{"formula": "AgAuCuSn", "sg": "No. 11", "xc": "HSE06 hybrid DFT", "calculated band gap [eV]": 0.0}
{"formula": "(010) orthorhombic AgInSe2 surface", "case": "d_slab = 8.5 Å", "xc": "HSE06 hybrid DFT", "calculated band gap [eV]": 1.9, "observed": "bulk AgInSe2 (chalcopyrite, I-42d): band gap = 1.24 eV (300 K)"}
{"formula": "(100) FrK2CrO4 surface", "sg": "No. 121", "case": "d_slab = 6.4 Å", "xc": "HSE06 hybrid DFT", "calculated band gap [eV]": 2.1}
{"formula": "(010) AuSn3Sb surface", "sg": "No. 14", "case": "d_slab = 8.9 Å", "xc": "HSE06 hybrid DFT", "calculated band gap [eV]": 0.0}
{"formula": "Be2MgZnGe4N8", "sg": "No. 6", "xc": "r2SCAN meta-GGA", "calculated band gap [eV]": 2.1}
{"formula": "(010) MoNiB2 surface", "sg": "No. 11", "case": "d_slab = 4.5 Å", "xc": "HSE06 hybrid DFT", "calculated band gap [eV]": 0.0}
{"formula": "In3GaN4", "sg": "R-3m", "case": "(11-20) surface, 6.4 Å film", "xc": "HSE12s", "calculated band gap [eV]": 0.0}
{"formula": "YGa3", "sg": "Pm-3m", "xc": "r2SCAN meta-GGA", "calculated band gap [eV]": 0.0}
{"formula": "MgBe2Zn2S5", "sg": "R3m", "case": "(11-20) surface, 5.5 Å film", "xc": "N12-SX", "calculated band gap [eV]": 3.7}
{"formula": "(10-10) Ca3MnGa3Ge2 surface", "sg": "No. 189", "case": "d_slab = 18.1 Å", "xc": "HSE06 hybrid DFT", "calculated band gap [eV]": 0.0}
{"formula": "(110) Rb2NaRhF6 surface", "sg": "No. 225", "case": "d_slab = 12.0 Å", "xc": "N12", "calculated band gap [eV]": 1.5}
{"formula": "ScRhCoIn", "sg": "No. 216", "xc": "HSE06 hybrid DFT", "calculated band gap [eV]": 0.0}
{"formula": "(010) ordered Sn0.75Ge0.25O2 surface", "sg": "No. 71", "case": "d_slab = 9.9 Å", "xc": "HSEsol", "calculated band gap [eV]": 1.9}
{"formula": "(110) LiTaRuSi surface", "sg": "No. 216", "case": "d_slab = 19.1 Å", "xc": "r2SCAN+SOC", "calculated band gap [eV]": 0.0}
{"formula": "Zr5TaZn4", "sg": "No. 123", "xc": "r2SCAN+D3(BJ)", "calculated band gap [eV]": 0.0}
{"formula": "Mn2Al3Si2", "sg": "Cm", "xc": "PBEsol+DMFT", "calculated band gap [eV]": 0.0}
{"formula": "HfNi2Te3", "sg": "No. 12", "xc": "optPBE-vdW", "calculated band gap [eV]": 0.0}
{"formula": "ordered Sn0.5Si2.5N4", "sg": "No. 6", "xc": "CAM-B3LYP", "calculated band gap [eV]": 7.9}
{"formula": "(001) VPt5Ni6 surface", "sg": "No. 71", "case": "d_slab = 16.9 Å", "xc": "DFT (PBEsol)", "calculated band gap [eV]": 0.0}
{"formula": "Ba2HfS2Se2", "sg": "I4/mmm", "case": "(001) surface, 16.2 Å film", "xc": "DFT-LDA", "calculated band gap [eV]": 0.6}
{"formula": "Sc3SnO", "sg": "P4/mbm", "xc": "HSE06 hybrid DFT", "calculated band gap [eV]": 0.0}
{"formula": "(100) CsNaPo surface", "sg": "No. 129", "case": "d_slab = 13.4 Å", "xc": "DFT (PBEsol)", "calculated band gap [eV]": 1.3}
{"formula": "(101) YGa6 surface", "sg": "No. 125", "case": "d_slab = 4.6 Å", "xc": "HISS", "calculated band gap [eV]": 0.0}
{"formula": "La2Pt3NiIn2", "sg": "No. 156", "xc": "optB88-vdW", "calculated band gap [eV]": 0.0}
{"formula": "LuScAg4O8", "sg": "No. 82", "xc": "r2SCAN meta-GGA", "calculated band gap [eV]": 0.0}
{"formula": "Y3Sc3In2N8", "sg": "No. 10", "xc": "mBEEF", "calculated band gap [eV]": 1.3}
{"formula": "WMo3P6SbAs", "sg": "No. 8", "xc": "HSE06 hybrid DFT", "calculated band gap [eV]": 0.0}
{"formula": "Ba4Au3", "case": "thin film exposing the (10-11) face, about 9 Å thick, with strontium in place of the outermost barium", "xc": "DFT (PBEsol)", "calculated band gap [eV]": 0.0}
{"formula": "(10-11) Sc4Ir2Pt surface", "sg": "No. 166", "case": "d_slab = 3.8 Å", "xc": "DFT (PBEsol)", "calculated band gap [eV]": 0.0}
{"formula": "(100) Au2Zn3 surface", "sg": "No. 43", "case": "d_slab = 9.2 Å", "xc": "r2SCAN meta-GGA", "calculated band gap [eV]": 0.0}
{"formula": "MoCr", "case": "thin film exposing the (110) face, slab thickness of about 10 Å", "xc": "v2-sregTM", "calculated band gap [eV]": 0.0}
{"formula": "(110) TiNb surface", "sg": "No. 139", "case": "d_slab = 14.7 Å", "xc": "HISS", "calculated band gap [eV]": 0.0}